First-principles data

We ran r²SCAN on RbLiSi2O5 [P21] and found that its electron density of states mass is 0.48 m_e, its effective density of conduction states at 300 K is 8.5e+18 per cm³, its distance to the next conduction band is 2.24 eV, its hole mass is 22 m_e, its hole density of states mass is 22 m_e and its effective density of valence states at 300 K is 2.7e+21 per cm³. We ran r²SCAN on Na2GeP2 [Ibam, no. 72] and found that its electron density of states mass is 1.1 m_e, its effective density of conduction states at 300 K is 2.8e+19 per cm³, its distance to the next conduction band is 1.28 eV, its hole mass is 1.5 m_e, its hole density of states mass is 2.8 m_e and its effective density of valence states at 300 K is 1.2e+20 per cm³. We ran r²SCAN on PbEuZr2O6 [Imm2, no. 44] and found that its electron density of states mass is 0.53 m_e, its effective density of conduction states at 300 K is 9.6e+18 per cm³, its distance to the next conduction band of its spin is 0.22 eV, its distance to the conduction bottom of the other spin is 0.11 eV, its hole mass is 42 m_e and its hole density of states mass is 22 m_e. We ran r²SCAN+rVV10 on Cs6BaBr8 [R-3] and found that its electron density of states mass is 0.41 m_e, its effective density of conduction states at 300 K is 6.5e+18 per cm³, its distance to the next conduction band is 0.72 eV, its hole mass is 11 m_e, its hole density of states mass is 13 m_e and its effective density of valence states at 300 K is 1.2e+21 per cm³. We ran r²SCAN on CdGaBO4 [I-4, no. 82] and found that its electron density of states mass is 0.36 m_e, its effective density of conduction states at 300 K is 5.4e+18 per cm³, its hole mass is 2.7 m_e, its hole density of states mass is 12 m_e, its effective density of valence states at 300 K is 1.1e+21 per cm³ and its distance to the next valence band is 0.19 eV. We ran r²SCAN on LaHfF7 [P2_1, no. 4] and found that its electron density of states mass is 29 m_e, its effective density of conduction states at 300 K is 4e+21 per cm³, its distance to the next conduction band is 0.00 eV, its hole mass is 23 m_e, its hole density of states mass is 17 m_e and its effective density of valence states at 300 K is 1.7e+21 per cm³. When Rb2PuBr6 [Fm-3m, no. 225] is calculated with r²SCAN+rVV10, the electron density of states mass is 8.2 m_e, the effective density of conduction states at 300 K is 5.8e+20 per cm³, the distance to the next conduction band of its spin is 0.01 eV, the hole density of states mass is 23 m_e, the effective density of valence states at 300 K is 2.8e+21 per cm³ and the distance to the next valence band of its spin is 0.07 eV. When GaVF6 [R-3] is calculated with r²SCAN+U, the electron density of states mass is 28 m_e, the effective density of conduction states at 300 K is 3.8e+21 per cm³, the distance to the next conduction band of its spin is 1.54 eV, the distance to the conduction bottom of the other spin is 1.29 eV, the hole mass is 21 m_e and the hole density of states mass is 18 m_e. We ran r²SCAN on Zn2SnGeN4 [I-4, no. 82] and found that its electron density of states mass is 0.13 m_e, its effective density of conduction states at 300 K is 1.2e+18 per cm³, its distance to the next conduction band is 2.35 eV, its hole mass is 1.1 m_e, its hole density of states mass is 3.8 m_e and its effective density of valence states at 300 K is 1.9e+20 per cm³. When In3I2Cl [I4/mmm, no. 139] is calculated with r²SCAN+rVV10, the electron density of states mass is 1.1 m_e, the effective density of conduction states at 300 K is 2.8e+19 per cm³, the distance to the next conduction band is 0.47 eV, the hole mass is 0.32 m_e, the hole density of states mass is 0.97 m_e and the effective density of valence states at 300 K is 2.4e+19 per cm³. We ran r²SCAN+rVV10 on Li2InAlTe4 [I-4, no. 82] and found that its electron density of states mass is 0.53 m_e, its effective density of conduction states at 300 K is 9.7e+18 per cm³, its distance to the next conduction band is 0.69 eV, its hole mass is 0.81 m_e, its hole density of states mass is 1.1 m_e and its effective density of valence states at 300 K is 2.7e+19 per cm³. We ran r²SCAN on LiScPdSn [F-43m, no. 216] and found that its electron density of states mass is 4.6 m_e, its effective density of conduction states at 300 K is 2.5e+20 per cm³, its distance to the next conduction band is 1.07 eV, its hole mass is 0.37 m_e, its hole density of states mass is 2.0 m_e and its effective density of valence states at 300 K is 7.2e+19 per cm³. When C4H9NaO7 [P-1, no. 2] is calculated with r²SCAN+rVV10, the electron density of states mass is 4.7 m_e, the effective density of conduction states at 300 K is 2.5e+20 per cm³, the distance to the next conduction band is 0.63 eV, the hole density of states mass is 27 m_e, the effective density of valence states at 300 K is 3.6e+21 per cm³ and the distance to the next valence band is 0.00 eV. When SrTeSe3 [Pnma] is calculated with r²SCAN+rVV10, the electron density of states mass is 0.80 m_e, the effective density of conduction states at 300 K is 1.8e+19 per cm³, the distance to the next conduction band is 0.00 eV, the hole mass is 0.41 m_e, the hole density of states mass is 0.77 m_e and the effective density of valence states at 300 K is 1.7e+19 per cm³. When Ce2NiF10·8H2O [P21/c] is calculated with r²SCAN+U+rVV10, the electron density of states mass is 33 m_e, the effective density of conduction states at 300 K is 4.7e+21 per cm³, the distance to the next conduction band of its spin is 0.00 eV, the distance to the conduction bottom of the other spin is 0.00 eV, the hole mass is 20 m_e and the hole mass within layers is 13 m_e. We ran r²SCAN+U+rVV10 on CoVBr6 [C2/m, no. 12] and found that its electron density of states mass is 3.3 m_e, its effective density of conduction states at 300 K is 1.5e+20 per cm³, its distance to the next conduction band of its spin is 0.02 eV, its hole mass is 2.1 m_e, its hole density of states mass is 3.1 m_e and its effective density of valence states at 300 K is 1.4e+20 per cm³. We ran r²SCAN+rVV10 on SrPdBr4 [I-4m2, no. 119] and found that its electron density of states mass is 1.8 m_e, its effective density of conduction states at 300 K is 6.1e+19 per cm³, its distance to the next conduction band is 4.00 eV, its hole mass is 2.3 m_e, its hole density of states mass is 7.8 m_e and its effective density of valence states at 300 K is 5.5e+20 per cm³. We ran r²SCAN+rVV10 on KSmMgCl6 [P-31c, no. 163] and found that its electron density of states mass is 4.2 m_e, its effective density of conduction states at 300 K is 2.2e+20 per cm³, its distance to the next conduction band is 0.00 eV, its hole mass is 7.8 m_e, its hole density of states mass is 15 m_e and its effective density of valence states at 300 K is 1.4e+21 per cm³. We ran r²SCAN+rVV10 on Tl3NdSb2Se6 [C2/m, no. 12] and found that its electron density of states mass is 0.22 m_e, its effective density of conduction states at 300 K is 2.6e+18 per cm³, its distance to the next conduction band is 0.76 eV, its hole mass is 1.1 m_e, its hole density of states mass is 1.9 m_e and its effective density of valence states at 300 K is 6.7e+19 per cm³. We ran r²SCAN+rVV10 on Cs4H2BrF [Imma, no. 74] and found that its electron density of states mass is 1.4 m_e, its effective density of conduction states at 300 K is 4.3e+19 per cm³, its distance to the next conduction band is 0.09 eV, its hole mass is 14 m_e, its hole density of states mass is 12 m_e and its effective density of valence states at 300 K is 1.1e+21 per cm³. We ran r²SCAN+rVV10 on RbK2MgCl5 [Immm, no. 71] and found that its electron density of states mass is 0.45 m_e, its effective density of conduction states at 300 K is 7.6e+18 per cm³, its distance to the next conduction band is 1.51 eV, its hole mass is 2.3 m_e, its hole density of states mass is 7.9 m_e and its effective density of valence states at 300 K is 5.6e+20 per cm³. When Fr2LiAs [Cmcm] is calculated with r²SCAN+rVV10, the electron density of states mass is 0.15 m_e, the effective density of conduction states at 300 K is 1.5e+18 per cm³, the distance to the next conduction band is 0.81 eV, the hole mass is 2.4 m_e, the hole density of states mass is 4.1 m_e and the effective density of valence states at 300 K is 2.1e+20 per cm³. We ran r²SCAN on Ba5(BO3)3Cl [C222_1, no. 20] and found that its electron density of states mass is 0.68 m_e, its effective density of conduction states at 300 K is 1.4e+19 per cm³, its distance to the next conduction band is 0.63 eV, its hole mass is 3.7 m_e, its hole density of states mass is 3.7 m_e and its effective density of valence states at 300 K is 1.8e+20 per cm³. We ran r²SCAN on Na4CaU3N8 [R-3m, no. 166] and found that its electron density of states mass is 6.7 m_e, its effective density of conduction states at 300 K is 4.3e+20 per cm³, its distance to the next conduction band is 0.17 eV, its hole mass is 1.7 m_e, its hole density of states mass is 6.5 m_e and its effective density of valence states at 300 K is 4.2e+20 per cm³. We ran r²SCAN+rVV10 on oxonium nitrate ((H3O)NO3) [Pna2_1, no. 33] and found that its electron density of states mass is 7.7 m_e, its effective density of conduction states at 300 K is 5.3e+20 per cm³, its distance to the next conduction band is 0.00 eV, its hole density of states mass is 45 m_e, its effective density of valence states at 300 K is 7.5e+21 per cm³ and its distance to the next valence band is 0.00 eV. We ran r²SCAN+U on Mn3CrO8 [P6_3mc, no. 186] and found that its electron density of states mass is 6.9 m_e, its effective density of conduction states at 300 K is 4.5e+20 per cm³, its distance to the next conduction band of its spin is 0.00 eV, its distance to the conduction bottom of the other spin is 1.49 eV, its hole mass is 5.3 m_e and its hole density of states mass is 7.3 m_e. When Ba3(UO2)2(As2O7)(AsO4)2 [C2/c, no. 15] is calculated with r²SCAN, the electron density of states mass is 34 m_e, the effective density of conduction states at 300 K is 5.1e+21 per cm³, the distance to the next conduction band is 0.00 eV, the hole mass is 19 m_e, the hole density of states mass is 15 m_e and the effective density of valence states at 300 K is 1.5e+21 per cm³. When Y2FePuO8 [Cmmm, no. 65] is calculated with r²SCAN+U, the electron density of states mass is 20 m_e, the effective density of conduction states at 300 K is 2.2e+21 per cm³, the distance to the next conduction band of its spin is 0.05 eV, the hole mass is 3.3 m_e, the hole density of states mass is 4.1 m_e and the effective density of valence states at 300 K is 2.1e+20 per cm³. When YbPS4 [I4_1/acd, no. 142] is calculated with r²SCAN, the electron density of states mass is 10 m_e, the effective density of conduction states at 300 K is 8.1e+20 per cm³, the distance to the next conduction band of its spin is 0.00 eV, the hole mass is 5.3 m_e, the hole density of states mass is 4.5 m_e and the effective density of valence states at 300 K is 2.4e+20 per cm³. When CsRb2AsS4 [I-42m, no. 121] is calculated with r²SCAN+rVV10, the electron density of states mass is 0.94 m_e, the effective density of conduction states at 300 K is 2.3e+19 per cm³, the distance to the next conduction band is 2.02 eV, the hole mass is 3.2 m_e, the hole density of states mass is 7.0 m_e and the effective density of valence states at 300 K is 4.7e+20 per cm³. When Na6MnO4 [P6_3mc, no. 186] is calculated with r²SCAN+U, the electron density of states mass is 0.19 m_e, the effective density of conduction states at 300 K is 2.1e+18 per cm³, the distance to the next conduction band of its spin is 2.94 eV, the distance to the conduction bottom of the other spin is 0.30 eV, the hole mass is 22 m_e and the hole density of states mass is 26 m_e. We ran r²SCAN on Cs(HF)(H2PO4) [Pbca, no. 61] and found that its electron density of states mass is 0.51 m_e, its effective density of conduction states at 300 K is 9.1e+18 per cm³, its distance to the next conduction band is 0.59 eV, its hole mass is 41 m_e, its hole density of states mass is 24 m_e and its effective density of valence states at 300 K is 2.9e+21 per cm³.